Within DFT (r2SCAN), CoPdNi2Si4 (Pm) is found to have a unit cell dimension a of 5.291 angstrom, a unit cell dimension b of 3.260 angstrom, a c-axis length of 5.803 angstrom, a density of 6.555 g/cm3, an average nearest-neighbor distance ⟨dNN⟩ of 2.288 angstrom and an angle β between the conventional lattice vectors a and c of 90.39 degrees. Within LAK, Ca4Bi4O8IBr3 (Cm) (-1.5% biaxial strain in the (010) plane) is found to have a computed minimum direct energy gap of 3.862 eV. Ni2CuTi5 (Imm2) was studied in DFT (r2SCAN), where its enthalpy of formation equals -0.10 eV per atom. Within SG4, In2GaBN4 (R3m) is found to have a mean atomic volume of 12.0 Å³/atom. Sc2InB2N5 (R3m) (at 1.5 GPa) was studied in vdW-DF-C09, where its electronic density of states near the Fermi level (within about 0.2 eV) equals 0.402 states/eV per atom. NbSe (P4/nmm) was studied in hybrid DFT (HSE06) (remark: doubtful), where its average electron speed at the Fermi level equals 5.459 10⁵ m/s. Within SevenNet-l3i5 (machine-learned potential), PtSi4 (Ccce) is found to have a Voigt–Reuss–Hill shear modulus of 29.60 GPa, an aggregate Young's modulus Y (VRH) of 81.94 GPa, a Poisson's ratio (Hill) of 0.384, a speed of sound (longitudinal, polycrystalline) of 4.929 km s⁻¹, a S-wave velocity of the polycrystalline material of 2.137 km s⁻¹ and a ΘD (elastic) of 286.7 K. Within TM, Li2MgNi3H9 (P-3m1) (+1.5% biaxial strain in the (0001) plane) is found to have an electronic density of states near the Fermi level (within about 0.4 eV) of 0.144 states/eV per atom. Within SCAN, Bi2Ir2O7 pyrochlore (+1.6% uniaxial strain along [111]) is found to have an electronic density of states near the Fermi level (within about 0.4 eV) of 0.334 states/eV per atom. Within PET-OMat-S (machine-learned potential), MnFe5Ni2 (P4/mmm) is found to have a mean atomic volume of 11.4 Å³/atom. C14H14N4O6 (P-1) (-1.2% uniaxial strain along [010]) was studied in r²SCAN+D3(BJ), where its energy difference ΔE with respect to the unstrained lattice equals 0.074 meV atom⁻¹ and its axial stress under uniaxial loading (tensile positive) equals -0.206 GPa. Hf3PtS4Te4 (P2/m) was studied in r²SCAN+rVV10, where its electronic density of states near the Fermi level (within about 0.4 eV) equals 0.258 states/eV per atom. Ta8W (I4/mmm) was studied in PET-MAD-S 1.6 (machine-learned potential) (remark: without LO-TO splitting), where its highest-frequency Γ mode without LO–TO splitting equals 145 cm⁻¹. HgZnSe2 (Cm) (+1.5% uniaxial strain along [11-20], other dimensions held) was studied in DFT-PBEsol, where its energy difference ΔE with respect to the unstrained lattice equals 1.349 meV atom⁻¹ and its axial stress under uniaxial loading (tensile positive) equals 1.223 GPa. Within DFT (r2SCAN), ScGaWO6 (P-31c) is found to have a Voigt–Reuss–Hill shear modulus of 85.59 GPa, an aggregate Young's modulus Y (VRH) of 222.2 GPa, a C11 of 338.2 GPa, a C12 of 161.3 GPa and a C13 of 120.6 GPa. Within DFT (r2SCAN), Sr3N2 (R-3c) is found to have a Voigt–Reuss–Hill shear modulus of 27.23 GPa, an aggregate Young's modulus Y (VRH) of 70.69 GPa, a C11 of 103.5 GPa, a C12 of 50.35 GPa and a C13 of 33.15 GPa. SnC (P63mc) was studied in WC, where its computed minimum direct energy gap equals 0.859 eV. Within SOGGA11, PbFBr (P4/nmm) is found to have a computed band gap Eg of 3.23 eV. Within DFT (LDA), Sc2CI2 (R-3m) (started as R-3m) is found to have a total-energy difference E − E_P-3m1 of 0.89 meV atom⁻¹. TiNb5NiPt (Pmm2) (-1.5% biaxial strain in the (100) plane) was studied in DFT (r2SCAN), where its d_max from Pt to its first coordination shell equals 2.883 angstrom and its out-of-plane strain ε⊥ for the (100) orientation equals 0.927 %. XeC2O4F2 (C2/m) (at 6 GPa) was studied in r²SCAN+D3(BJ), where its electron band mass equals 1.64 m0. Within B3PW91, ordered MgTe0.2Se0.8 (Immm) (+1% biaxial strain in the (100) plane) is found to have a computed minimum direct energy gap of 2.023 eV. ScHI2 (R3m) (+4.5% shear strain between [1-100] and [0001]) was studied in rVV10 (remark: doubtful), where its electron band mass equals 1.07 m0. Within r²SCAN+SOC, ordered YSn0.75Si1.25 (C2) is found to have an electronic density of states near the Fermi level (within about 0.4 eV) of 0.386 states/eV per atom.